Calculated properties

[harmonic transition-state theory on optB88-vdW//rev-vdW-DF2] dissociation of adsorbed SiCl3N(CH3)2 into SiCl2N(CH3)2* and Cl* on Si-terminated NbSi2(10-12) (remark: the same calculation in rev-vdW-DF2 missed its lab check on barriers): log10 kf(200 °C) in s⁻¹ = 5.1, log10 kf(300 °C) in s⁻¹ = 6.2, log10 kf(400 °C) in s⁻¹ = 7.0, common logarithm of the rate constant of the back reaction in s⁻¹ per site, at 300 °C and unit coverages = -4.7, log10 of the reactive sticking coefficient at 300 °C = -4.7
[harmonic transition-state theory on RPBE//rev-vdW-DF2] cyclo[CCH(O)CHCHCHCH](ads) → CHCHCHCHCCHO(ads) on Ir(211): log10 kf(200 °C) in s⁻¹ = 12.3, log10 kf(300 °C) in s⁻¹ = 12.6, log10 kf(400 °C) in s⁻¹ = 12.8, decadic logarithm of the backward rate coefficient in s⁻¹ at 300 °C = -0.2